First-principles data

Task: estimate the SevenNet-0 (machine-learned potential) result for Rh<sub>3</sub>Co<sub>4</sub>Ag (Pmm2, no. 25).
Answer: formation energy 0.17 eV/atom

Q: What does r2SCAN give for B3Al4As6Sb (Imm2)?
A: The formation energy is -0.14 eV/atom.